First-principles data

Q: What does r2SCAN meta-GGA give for LaScNi4Ga2 (P-6m2)?
A: The average volume per atom is 16.1 A^3/atom.

Task: estimate the r2SCAN meta-GGA result for rhombohedral AlZn2Mg4 (R-3m).
Answer: average volume per atom 19.5 A^3/atom

Q: What does r2SCAN meta-GGA give for monoclinic Y6CAs2 (P2_1/c)?
A: The average volume per atom is 24.9 A^3/atom.

Q: What does r2SCAN meta-GGA give for orthorhombic Ga9Ni4Mg11 (Cmmm)?
A: The average volume per atom is 17.1 A^3/atom.